First-principles data

Calculations on the gas-phase ion-pair formation e⁻ + InMe(dmp) → InMe⁻ + dmp⁺ (rearranged) + e⁻ (dmp: 3-dimethylaminopropyl) with B2GP-PLYP-D3(BJ)//ωB97X-D3(BJ) (remark: not checked against measurements) yield a thermochemical threshold E_th(0 K) of 6.32 eV. With r²SCAN-D4//ωB97X-D3(BJ), we obtain for the formation of rearranged BH2(AsH3)⁻ and neutral H by DEA to BH3(AsH3) in the gas phase (remark: not checked against measurements) a thermochemical threshold E_th(0 K) of 0.54 eV. Calculations on dissociative electron attachment to gas-phase FeCl2 yielding FeCl⁻ + Cl with B2GP-PLYP-D3(BJ)//ωB97X-D3(BJ) (remark: not checked against measurements) yield a thermochemical threshold E_th(0 K) of 3.12 eV. Calculations on the gas-phase dissociative electron attachment e⁻ + ZrHF → ZrF + H⁻ with B2GP-PLYP-D3(BJ)//ωB97X-D3(BJ) (remark: not checked against measurements; a ground state's spin is unsure; spin-contaminated) yield a thermochemical threshold E_th(0 K) of 2.39 eV. Calculations on the gas-phase ion-pair dissociation e⁻ + WBr3 → WBr2⁺ + Br⁻ + e⁻ with r²SCAN-D4//ωB97X-D3(BJ) (remark: not checked against measurements) yield a thermochemical threshold E_th(0 K) of 8.32 eV. With CCSD(T)//ωB97X-D3(BJ), we obtain for the reaction SiF3Br(g) + e⁻ → SiF2Br⁺(g) + F(g) + 2e⁻ (remark: not checked against measurements) a thermochemical threshold E_th(0 K) of 15.25 eV. With B2GP-PLYP-D3(BJ)//ωB97X-D3(BJ), we obtain for the gas-phase dissociative ionization e⁻ + Ta(NtBu)F2 → TaF2⁺ + NtBu + 2 e⁻ (remark: not checked against measurements) a thermochemical threshold E_th(0 K) of 14.29 eV. Calculations on the dissociative (e,2e) ionization of gas-phase Sn(NH2)4 to NH2⁺ and neutral Sn(NH2)3 with r²SCAN-D4//ωB97X-D3(BJ) (remark: not checked against measurements) yield a thermochemical threshold E_th(0 K) of 13.87 eV.